Relaxed structures from a DFT study of interstitial O near the interface of Al2O3 on cation-terminated In0.5Ga0.5As(001)

They can include metastable forms and reference structures, such as a clean host or a free molecule. Learned potentials proposed many of the starting structures, and made any amorphous part.

A periodic cell (Al58As48Ga28H2In28O99), relaxed in r2SCAN:
263
Lattice="11.849 0 0 0 11.7451 0 0.4268 0.5867 31.418" pbc="T T T"
In 0.539 0.163 0.006
Ga 9.12 3.018 0.131
O 7.532 10.257 0.077
In 11.775 6.012 0.285
Ga 2.693 3.454 0.433
In 6.057 11.729 0.432
Ga 8.495 8.736 0.562
Ga 2.873 9.125 0.862
O 10.177 9.346 0.873
As 4.305 5.003 1.481
As 7.536 1.778 1.607
As 10.18 4.597 1.755
As 10.637 10.821 1.768
As 1.647 1.696 1.85
As 1.491 7.446 1.864
As 7.185 7.266 1.972
As 4.329 10.636 2.026
In 5.777 3.379 2.949
Ga 8.885 0.26 3.113
In 11.814 3.115 3.228
Ga 2.986 6.003 3.243
Ga 8.831 6.058 3.298
In 0.05 9.14 3.318
Ga 2.958 0.372 3.425
In 5.793 8.978 3.407
As 7.567 10.483 4.621
As 10.207 1.668 4.698
As 4.444 1.835 4.691
As 7.469 4.546 4.679
As 1.58 4.59 4.709
As 10.266 7.58 4.667
As 4.214 7.511 4.821
As 1.678 10.525 4.824
In 5.987 0.249 6.111
Ga 8.916 9.041 6.141
In 11.85 0.248 6.188
Ga 8.863 3.138 6.162
Ga 2.999 3.191 6.174
In 5.953 6.082 6.169
In 11.873 6.117 6.155
Ga 2.983 9.05 6.289
As 1.634 1.719 7.638
As 10.258 4.63 7.604
As 7.548 7.588 7.621
As 4.397 10.547 7.649
As 10.264 10.499 7.639
As 7.549 1.68 7.666
As 4.351 4.641 7.661
As 1.595 7.572 7.688
Ga 8.931 0.224 9.116
Ga 3.007 0.255 9.097
In 5.961 3.179 9.117
In 11.879 3.193 9.096
Ga 2.999 6.112 9.108
Ga 8.928 6.117 9.072
In 5.971 9.061 9.116
In 11.849 9.05 9.134
As 4.368 1.714 10.583
As 10.31 1.697 10.579
As 1.623 4.676 10.572
As 7.58 4.67 10.564
As 10.288 7.544 10.593
As 4.385 7.556 10.575
As 1.625 10.534 10.557
As 7.581 10.506 10.594
In 6.023 0.288 12.038
Ga 3.001 3.213 11.999
Ga 8.966 3.213 12.012
Ga 2.98 9.028 11.971
Ga 8.932 9.015 12.042
In 11.91 0.245 12.08
In 6.018 6.134 12.079
In 11.912 6.127 12.098
As 4.375 10.489 13.366
As 1.637 1.806 13.492
As 7.614 1.798 13.497
As 4.39 4.64 13.489
As 10.295 10.466 13.503
As 10.34 4.62 13.558
As 1.649 7.633 13.556
As 7.631 7.568 13.593
Ga 3.064 12.01 14.75
Ga 8.989 0.287 14.892
Ga 3.046 6.116 14.933
In 5.98 9.137 14.901
In 5.958 3.189 15.007
In 11.93 3.212 15.114
Ga 9.008 6.051 15.071
In 11.801 8.989 15.07
As 1.606 10.697 16.215
As 4.504 1.455 16.332
As 7.47 10.755 16.313
As 4.499 7.557 16.381
As 10.376 1.571 16.502
As 7.636 4.533 16.533
As 1.776 4.705 16.494
As 10.385 7.426 16.687
Ga 2.915 9.059 17.405
Ga 8.782 9.113 17.503
Ga 3.1 2.913 17.624
In 6.433 6.458 17.786
In 0.451 0.496 18.023
Ga 8.898 2.827 17.997
O 1.554 8.002 18.164
In 6.12 0.399 18.276
In 0.509 6.195 18.304
O 7.403 8.168 18.401
O 1.657 2.129 18.59
O 7.894 1.492 18.929
O 4.38 3.333 18.937
H 9.669 3.718 19.009
O 2.854 10.029 19.088
O 8.798 10.163 19.133
O 3.437 6.03 19.505
O 4.382 0.707 19.6
Al 1.402 8.989 19.596
O 5.772 10.252 19.686
O 0.792 4.642 19.773
Al 4.641 4.84 19.776
O 6.131 5.834 19.787
Al 7.266 9.306 19.767
O 11.554 9.348 19.851
O 11.719 11.772 19.961
Al 1.211 2.97 20.073
Al 10.249 10.652 20.131
Al 4.089 10.792 20.14
O 11.858 6.978 20.491
Al 4.432 2.253 20.569
Al 8.085 1.477 20.746
O 11.53 2.516 20.824
O 6.342 2.202 20.9
Al 3.175 6.825 20.985
O 2.336 8.329 20.953
O 9.646 0.5 21.12
O 2.664 2.946 21.089
O 7.269 8.219 21.207
Al 0.542 5.53 21.257
Al 6.274 6.719 21.349
O 4.83 4.03 21.366
Al 11.077 8.361 21.354
O 9.659 9.568 21.437
O 8.64 3.104 21.5
Al 11.494 0.858 21.635
O 3.264 10.63 21.8
Al 6.783 3.694 21.898
O 7.417 11.925 21.921
Al 10.37 3.3 21.952
O 2.21 5.678 22
O 4.63 6.948 21.98
O 4.37 1.214 22.171
O 11.05 4.921 22.249
O 7.014 5.446 22.345
O 1.321 0.929 22.39
Al 3.151 4.086 22.437
O 9.967 7.405 22.481
Al 8.563 8.563 22.506
O 0.42 9.064 22.539
Al 2.237 9.26 22.47
Al 6.055 1.102 22.589
Al 9.056 11.482 22.802
Al 2.944 12.116 22.824
O 10.938 11.448 23.04
O 11.085 2.316 23.252
O 6.604 2.704 23.352
Al 10.38 6.052 23.503
O 1.683 3.752 23.614
O 2.974 8.121 23.642
O 4.246 4.771 23.682
O 8.622 9.965 23.687
Al 1.112 2.063 23.796
Al 3.883 6.573 23.774
Al 11.898 10.245 23.828
O 7.672 7.687 23.855
O 8.909 1.15 23.958
Al 7.4 5.971 24.02
O 1.888 10.357 24.071
O 9.054 5.156 24.217
O 6.222 0.47 24.36
O 2.869 1.319 24.354
O 11.859 6.376 24.448
Al 7.401 1.77 24.589
Al 1.269 5.105 24.734
O 5.338 6.799 24.749
Al 10.393 1.647 24.9
Al 8.265 8.938 25.11
Al 2.512 9.011 25.104
O 12.169 1.419 25.236
Al 5.121 4.74 25.242
O 6.895 4.801 25.241
O 11.124 9.559 25.249
O 2.723 5.933 25.255
O 6.435 9.571 25.426
O 9.592 7.538 25.514
Al 8.625 4.103 25.674
Al 11.535 7.792 25.711
O 10.323 3.328 25.761
Al 6.104 11.254 25.836
Al 3.74 1.541 25.881
Al 5.496 8.156 25.885
O 4.675 3.109 25.967
O 7.894 2.499 26.066
O 1.368 8.334 26.218
O 3.846 8.788 26.225
O 1.092 4.337 26.328
O 9.824 12.208 26.289
O 4.619 11.874 26.542
O 8.717 9.652 26.714
Al 10.397 10.478 26.731
Al 0.796 1.057 26.866
O 4.634 5.44 26.938
Al 2.705 5.153 27.009
Al 9.507 6.599 26.992
O 2.444 1.557 27.126
Al 11.474 3.675 27.099
O 11.265 6.616 27.082
O 6.68 7.524 27.092
O 12.168 11.173 27.092
O 8.87 4.991 27.208
O 6.977 12.04 27.198
Al 8.518 1.215 27.367
Al 2.744 8.149 27.629
Al 4.933 3.751 27.731
O 11.597 2.08 27.885
O 2.06 6.503 27.998
Al 7.826 8.768 28.061
O 3.171 3.885 28.208
Al 5.734 6.373 28.161
O 10.979 9.352 28.234
Al 5.445 12.254 28.338
O 6.41 4.634 28.432
O 8.967 7.35 28.43
O 4.953 2.195 28.471
O 8.933 2.612 28.499
Al 0.4 6.259 28.469
O 4.339 7.663 28.45
Al 0.458 10.401 28.647
Al 8.141 4.166 28.66
O 11.803 4.55 28.693
O 2.092 9.567 28.676
O 6.421 9.738 28.737
Al 3.123 2.054 28.758
O 9.187 11.987 28.851
O 3.768 11.973 29.141
Al 10.53 1.378 29.208
Al 10.132 8.287 29.458
O 8.739 9.465 29.504
Al 5.368 8.583 29.553
Al 7.9 10.994 29.677
O 11.784 11.774 29.699
O 6.358 7.111 29.771
O 11.722 7.277 29.773
Al 3.133 10.52 29.768
O 6.522 12.158 29.789
O 1.753 2.197 29.901
Al 0.63 3.547 30.019
O 8.57 4.705 30.324
O 10.924 2.646 30.562
O 4.277 9.432 30.615
H 4.003 3.328 30.766
O 1.427 4.734 31.085
In 7.851 6.543 31.093
O 9.599 7.737 31.107
O 2.172 10.785 31.211

A periodic cell (Al58As48Ga28H2In28O99), relaxed in r2SCAN:
263
Lattice="11.849 0 0 0 11.7451 0 0.4268 0.5867 31.418" pbc="T T T"
In 0.536 0.118 0.101
O 7.937 10.634 0.133
Ga 9.376 3.006 0.188
In 6.285 5.898 0.169
Ga 2.716 3.317 0.263
In 11.429 6.63 0.27
In 6.179 0.098 0.44
Ga 2.972 9.177 0.88
Ga 9.012 9.31 0.863
As 7.713 1.841 1.643
As 4.334 4.782 1.61
As 10.37 4.716 1.726
As 1.571 7.49 1.837
As 7.58 7.531 1.822
As 1.74 1.688 1.86
As 10.595 10.799 1.901
As 4.488 10.655 2.014
In 5.988 3.315 3.074
Ga 9.063 0.396 3.233
In 0.143 3.24 3.198
Ga 3.086 6.124 3.26
Ga 8.94 6.074 3.272
In 6.046 9.02 3.348
In 0.132 9.139 3.335
Ga 3.07 0.365 3.413
As 4.523 1.834 4.722
As 10.356 1.857 4.735
As 1.731 4.669 4.72
As 7.564 4.652 4.719
As 10.339 7.6 4.692
As 7.69 10.589 4.664
As 4.367 7.63 4.763
As 1.736 10.573 4.811
In 0.085 0.329 6.184
In 6.079 0.285 6.162
Ga 3.105 3.237 6.193
Ga 8.967 3.243 6.207
In 0.116 6.16 6.166
In 6.012 6.165 6.191
Ga 9.004 9.102 6.154
Ga 3.066 9.11 6.26
As 1.717 1.776 7.646
As 10.353 4.705 7.646
As 7.623 7.655 7.632
As 10.352 10.568 7.635
As 7.635 1.755 7.673
As 4.435 4.698 7.673
As 1.689 7.628 7.673
As 4.461 10.588 7.66
Ga 3.072 0.301 9.108
Ga 9.001 0.279 9.118
In 6.035 3.23 9.136
In 11.949 3.227 9.12
Ga 3.062 6.159 9.115
Ga 8.994 6.183 9.092
In 6.027 9.101 9.134
In 11.927 9.1 9.123
As 10.365 1.74 10.592
As 4.425 1.764 10.585
As 1.68 4.726 10.578
As 7.641 4.727 10.573
As 4.436 7.597 10.585
As 10.352 7.61 10.594
As 1.681 10.582 10.56
As 7.636 10.561 10.589
In 6.064 0.323 12.043
Ga 3.044 3.252 12.007
Ga 9.007 3.254 12.021
Ga 3.017 9.064 11.977
Ga 8.973 9.062 12.043
In 11.95 0.274 12.09
In 6.057 6.167 12.091
In 11.95 6.163 12.102
As 4.407 10.524 13.361
As 1.668 1.845 13.491
As 7.643 1.838 13.497
As 4.423 4.676 13.497
As 10.325 10.505 13.508
As 10.37 4.661 13.56
As 7.663 7.611 13.588
As 1.677 7.67 13.558
Ga 3.085 0.292 14.744
Ga 8.999 0.313 14.892
Ga 3.06 6.142 14.937
In 5.991 9.157 14.903
In 5.976 3.213 15.017
In 11.94 3.234 15.116
Ga 9.026 6.087 15.072
In 11.812 9.008 15.076
As 1.62 10.72 16.198
As 4.504 1.486 16.33
As 7.465 10.787 16.303
As 4.503 7.578 16.383
As 10.376 1.597 16.497
As 7.654 4.56 16.529
As 1.776 4.731 16.49
As 10.384 7.453 16.688
Ga 2.905 9.071 17.403
Ga 8.758 9.129 17.49
Ga 3.072 2.923 17.619
In 6.421 6.456 17.793
In 0.434 0.491 18.008
Ga 8.887 2.836 18.003
O 1.526 8.024 18.138
In 6.089 0.409 18.278
In 0.505 6.202 18.312
O 7.38 8.179 18.382
O 1.624 2.134 18.573
O 7.864 1.507 18.911
O 4.343 3.344 18.93
H 9.654 3.722 19.019
O 2.818 10.041 19.08
O 8.751 10.182 19.111
O 3.365 6.029 19.498
O 4.337 0.714 19.583
Al 1.361 9.007 19.576
O 5.734 10.265 19.665
O 0.733 4.625 19.757
Al 4.582 4.851 19.776
O 6.072 5.843 19.782
Al 7.228 9.312 19.754
O 11.506 9.338 19.82
O 11.682 11.762 19.937
Al 1.163 2.958 20.063
Al 10.203 10.646 20.112
Al 4.049 10.801 20.136
O 11.799 6.958 20.455
Al 4.392 2.257 20.561
Al 8.035 1.48 20.732
O 11.482 2.502 20.818
O 6.293 2.209 20.875
O 2.274 8.33 20.933
Al 3.106 6.822 20.985
O 9.598 0.492 21.093
O 2.616 2.934 21.075
Al 0.471 5.514 21.242
O 7.207 8.218 21.186
Al 11.018 8.339 21.321
O 4.77 4.03 21.36
Al 6.211 6.721 21.354
O 9.602 9.542 21.395
O 8.587 3.098 21.488
Al 11.448 0.838 21.61
O 3.204 10.626 21.789
Al 10.313 3.284 21.942
Al 6.726 3.693 21.89
O 7.367 11.925 21.895
O 2.136 5.666 21.981
O 4.561 6.932 21.971
O 4.326 1.202 22.152
O 10.972 4.91 22.226
O 6.946 5.441 22.345
O 1.266 0.93 22.371
Al 3.083 4.082 22.425
O 9.91 7.388 22.456
Al 8.51 8.551 22.482
O 0.349 9.043 22.508
Al 2.166 9.254 22.458
Al 6.006 1.085 22.588
Al 9.005 11.483 22.785
Al 2.892 12.118 22.798
O 10.888 11.433 22.999
O 11.024 2.332 23.26
O 6.54 2.693 23.334
Al 10.283 6.025 23.483
O 1.615 3.745 23.59
O 2.89 8.101 23.617
O 4.169 4.748 23.686
O 8.571 9.959 23.654
Al 1.047 2.06 23.777
Al 3.808 6.557 23.794
O 7.627 7.679 23.819
Al 11.812 10.212 23.803
O 8.867 1.148 23.931
Al 7.283 5.981 24.037
O 1.791 10.324 24.062
O 8.961 5.165 24.242
O 2.815 1.283 24.341
O 6.198 12.198 24.349
O 11.751 6.354 24.44
Al 7.361 1.77 24.567
Al 1.184 5.101 24.714
O 5.293 6.814 24.708
Al 10.319 1.681 24.91
Al 8.189 8.932 25.083
Al 2.4 8.969 25.085
O 12.104 1.44 25.223
Al 5.045 4.641 25.231
O 6.801 4.786 25.243
O 2.621 5.951 25.223
O 11.021 9.546 25.224
O 6.37 9.538 25.362
O 9.476 7.556 25.564
Al 8.534 4.14 25.731
Al 11.398 7.755 25.709
O 10.25 3.351 25.818
Al 6.116 11.22 25.832
Al 3.728 1.442 25.857
O 4.639 3.015 25.947
Al 5.401 8.162 25.863
O 7.853 2.509 26.022
O 1.242 8.308 26.214
O 3.729 8.741 26.2
O 9.764 0.504 26.284
O 1.051 4.283 26.294
O 4.607 11.788 26.509
O 8.593 9.704 26.677
Al 10.285 10.505 26.681
Al 0.778 1.016 26.811
O 4.498 5.36 26.869
Al 2.625 5.085 27.003
O 12.115 11.15 27.047
O 2.428 1.45 27.1
Al 11.451 3.64 27.1
O 11.136 6.543 27.062
Al 9.369 6.64 27.069
O 6.55 7.491 27.081
O 6.987 12.029 27.195
O 8.694 5.047 27.269
Al 8.46 1.31 27.382
Al 2.604 8.068 27.578
Al 4.86 3.645 27.718
O 11.607 2.034 27.879
O 1.919 6.428 27.969
Al 7.616 8.861 28.018
Al 5.572 6.341 28.113
O 3.105 3.776 28.196
O 10.82 9.434 28.191
Al 5.46 12.05 28.34
O 4.943 2.059 28.441
O 6.217 4.646 28.418
O 4.152 7.555 28.401
O 6.023 9.759 28.388
O 8.561 2.661 28.546
Al 12.113 6.185 28.456
O 8.845 7.479 28.463
Al 0.402 10.34 28.575
Al 3.134 1.892 28.726
O 11.795 4.46 28.698
O 1.988 9.485 28.692
Al 7.952 4.252 28.763
O 9.323 12.085 28.845
O 3.748 11.855 29.122
Al 10.756 1.26 29.257
Al 5.176 8.603 29.38
Al 9.976 8.476 29.451
O 8.429 9.535 29.495
O 6.176 7.188 29.736
O 11.452 7.193 29.676
O 11.88 11.665 29.731
Al 3.028 10.46 29.776
Al 8.137 11.2 29.792
O 6.557 12.014 29.831
O 1.814 2.073 29.921
Al 0.758 3.494 29.981
O 9.124 4.789 30.267
O 11.069 2.538 30.586
O 7.656 4.767 30.596
O 4.197 9.375 30.59
H 4.219 3.296 30.73
O 1.546 4.617 31.057
O 10.438 8.809 31.176
O 2.191 10.78 31.286

A periodic cell (Al58As48Ga28H2In28O99), relaxed in r2SCAN:
263
Lattice="11.849 0 0 0 11.7451 0 0.4268 0.5867 31.418" pbc="T T T"
O 8.014 10.46 0.024
Ga 9.097 3.138 0.13
In 0.272 11.708 0.217
In 11.824 6.035 0.259
Ga 9.454 9.308 0.35
In 6.256 11.665 0.459
Ga 2.902 9.124 0.826
As 7.668 1.743 1.66
As 1.612 1.6 1.805
As 10.217 4.637 1.758
As 4.899 5.162 1.759
As 1.667 7.33 1.845
As 6.795 6.71 1.855
As 4.464 10.552 1.974
As 10.546 10.586 2.013
Ga 8.982 0.27 3.232
In 11.873 3.144 3.191
In 6.006 3.244 3.155
Ga 3.036 0.281 3.34
Ga 8.709 5.904 3.269
Ga 3.224 6.026 3.347
In 0.135 8.884 3.342
In 6 8.859 3.265
As 10.207 7.448 4.635
As 7.623 10.438 4.619
As 4.451 1.746 4.691
As 10.323 1.699 4.744
As 1.695 4.576 4.665
As 1.708 10.456 4.748
As 7.576 4.461 4.869
As 4.375 7.586 4.858
In 6.022 0.179 6.109
In 11.906 6.052 6.111
Ga 8.972 8.996 6.133
In 11.93 0.194 6.169
Ga 3.04 3.149 6.172
In 6.006 6.058 6.223
Ga 8.998 3.088 6.283
Ga 3.042 9.068 6.278
As 1.685 1.676 7.635
As 1.637 7.543 7.627
As 7.612 7.567 7.644
As 10.321 10.463 7.618
As 7.592 1.616 7.67
As 4.387 4.6 7.661
As 10.362 4.606 7.67
As 4.437 10.529 7.676
Ga 3.057 0.243 9.115
Ga 8.976 0.174 9.115
In 6.012 3.144 9.111
In 11.956 3.141 9.134
Ga 3.026 6.089 9.084
Ga 8.992 6.103 9.092
In 6.014 9.027 9.126
In 11.908 9.013 9.108
As 1.658 10.513 10.544
As 4.412 1.704 10.59
As 10.341 1.662 10.577
As 1.673 4.664 10.577
As 7.62 4.65 10.551
As 4.407 7.529 10.561
As 10.342 7.537 10.597
As 7.618 10.48 10.597
In 6.062 0.271 12.039
Ga 3.047 3.208 12.005
Ga 8.998 3.194 12.003
Ga 3.009 9.012 11.961
Ga 8.97 8.997 12.042
In 6.048 6.112 12.063
In 11.951 6.107 12.1
In 11.943 11.962 12.077
As 4.398 10.478 13.351
As 1.662 1.8 13.474
As 7.64 1.793 13.49
As 4.423 4.637 13.492
As 10.362 4.608 13.546
As 1.676 7.628 13.549
As 10.32 10.454 13.498
As 7.653 7.555 13.575
Ga 3.086 12.007 14.731
Ga 9.008 0.278 14.879
Ga 3.069 6.116 14.926
In 5.999 9.125 14.886
In 5.984 3.182 15.007
In 11.946 3.198 15.102
Ga 9.03 6.049 15.056
In 11.823 8.98 15.067
As 1.621 10.705 16.19
As 4.502 1.467 16.322
As 7.466 10.768 16.284
As 4.512 7.559 16.374
As 10.386 1.564 16.488
As 7.657 4.541 16.518
As 1.777 4.714 16.471
As 10.388 7.432 16.674
Ga 2.928 9.073 17.39
Ga 8.779 9.13 17.474
Ga 3.087 2.928 17.609
In 6.447 6.461 17.774
In 0.464 0.494 18.009
Ga 8.905 2.834 17.973
O 1.554 8.025 18.13
In 6.104 0.417 18.261
In 0.52 6.213 18.282
O 7.398 8.187 18.369
O 1.645 2.143 18.575
O 7.868 1.525 18.896
O 4.355 3.372 18.918
H 9.687 3.712 18.985
O 2.838 10.062 19.06
O 8.772 10.202 19.087
O 3.397 6.07 19.489
O 4.363 0.744 19.584
Al 1.38 9.018 19.56
O 5.751 10.286 19.644
O 0.768 4.657 19.742
Al 7.248 9.336 19.726
Al 4.602 4.881 19.76
O 6.1 5.865 19.768
O 11.523 9.367 19.774
O 11.711 11.788 19.945
Al 1.188 2.988 20.056
Al 10.225 10.681 20.09
Al 4.066 10.828 20.12
O 11.845 7.001 20.444
Al 4.409 2.296 20.55
Al 8.056 1.526 20.712
O 11.503 2.538 20.802
O 6.315 2.261 20.866
O 2.313 8.372 20.921
Al 3.143 6.864 20.975
O 9.613 0.533 21.07
O 2.637 2.978 21.074
Al 0.519 5.554 21.223
O 7.237 8.254 21.165
O 4.792 4.076 21.35
Al 6.24 6.76 21.328
Al 11.05 8.381 21.295
O 9.638 9.575 21.369
O 8.617 3.146 21.471
Al 11.473 0.88 21.604
O 3.234 10.675 21.779
Al 10.345 3.328 21.929
Al 6.751 3.748 21.871
O 7.381 11.982 21.88
O 2.175 5.71 21.974
O 4.599 6.984 21.962
O 4.345 1.26 22.149
O 11.022 4.951 22.207
O 6.984 5.494 22.326
O 1.286 0.974 22.377
Al 3.111 4.124 22.428
O 9.95 7.438 22.449
Al 2.197 9.302 22.442
Al 8.544 8.6 22.451
O 0.38 9.115 22.461
Al 6.029 1.155 22.566
Al 9.012 11.552 22.768
Al 2.914 12.169 22.791
O 10.891 11.492 22.99
O 11.068 2.374 23.247
O 6.563 2.761 23.324
Al 10.363 6.075 23.462
O 1.647 3.804 23.604
O 2.914 8.144 23.605
O 8.563 10.017 23.61
O 4.214 4.804 23.676
Al 1.084 2.106 23.8
Al 3.852 6.611 23.777
O 7.668 7.738 23.806
Al 11.835 10.266 23.766
O 8.877 1.234 23.901
Al 7.355 6.035 24.006
O 1.811 10.368 24.045
O 9.017 5.242 24.209
O 6.213 0.521 24.325
O 2.833 1.353 24.33
O 11.777 6.428 24.463
Al 7.375 1.84 24.561
Al 1.226 5.191 24.718
O 5.322 6.873 24.717
Al 10.362 1.72 24.868
Al 8.218 8.99 25.045
Al 2.4 9.004 25.074
O 12.135 1.449 25.244
Al 5.095 4.713 25.222
O 6.857 4.844 25.21
O 2.694 6.005 25.23
O 11.022 9.622 25.174
O 6.356 9.599 25.416
O 10.284 3.406 25.737
Al 8.589 4.194 25.67
O 9.423 7.65 25.713
Al 11.367 7.903 25.84
Al 6.063 11.309 25.792
Al 3.701 1.536 25.862
O 4.676 3.082 25.944
Al 5.372 8.207 25.873
O 7.862 2.568 26.042
O 9.783 0.566 26.214
O 1.251 8.373 26.212
O 3.723 8.816 26.199
O 1.108 4.365 26.289
O 4.573 11.875 26.493
O 8.566 9.884 26.566
Al 10.318 10.549 26.66
Al 0.724 1.058 26.893
O 4.622 5.429 26.89
Al 11.462 3.774 27.024
Al 2.695 5.177 26.996
O 2.394 1.533 27.114
O 11.16 6.575 27.066
O 6.598 7.637 27.112
O 8.759 5.048 27.227
Al 9.394 6.684 27.196
O 11.973 11.235 27.241
O 6.97 12.058 27.17
Al 8.489 1.274 27.299
Al 2.574 8.189 27.611
Al 4.951 3.696 27.718
Al 7.376 9.245 27.749
O 11.625 2.216 27.886
O 10.813 9.224 27.915
O 1.96 6.499 27.962
Al 5.641 6.406 28.149
O 3.201 3.864 28.164
O 5.8 9.951 28.332
O 4.176 7.617 28.375
Al 5.421 12.037 28.361
O 4.977 2.102 28.456
O 8.873 2.618 28.51
O 6.352 4.66 28.459
Al 12.154 6.285 28.455
O 11.714 4.588 28.635
Al 3.15 1.995 28.694
Al 8.096 4.198 28.685
O 1.887 9.575 28.704
O 9.329 12.001 28.735
O 9.084 7.144 28.828
Al 11.973 10.379 28.835
Al 10.525 1.514 29.165
O 8.29 9.473 29.229
O 3.687 11.966 29.155
Al 5.156 8.659 29.389
Al 10.162 8.453 29.487
O 6.196 7.247 29.719
Al 8.152 11.134 29.705
O 11.902 12.112 29.679
O 11.674 7.242 29.805
Al 2.932 10.545 29.754
O 6.601 12.015 29.817
Al 0.507 3.54 29.897
O 1.955 2.447 30.003
O 8.513 4.755 30.345
O 11.051 9.824 30.305
O 10.856 2.725 30.545
O 4.136 9.45 30.541
In 7.993 6.874 30.694
O 1.258 4.714 31.021
H 4.193 4.063 31.077
O 9.565 8.119 31.299
O 2.127 10.804 31.302
Ga 2.76 3.607 31.37
